Calculated properties

## 4H-silicon carbide, interstitial Mo (Mo_i) diffusion, q=+1, unpaired electrons: 1
RPA+ on HSE06's orbitals results
remark: In earlier runs, with structures that HSE06 relaxed itself, its barrier was 3.55 eV, so r2SCAN's may not suit this or the later methods; this method missed its lab check
(0 0 1) in-plane migration barrier: 3.85 eV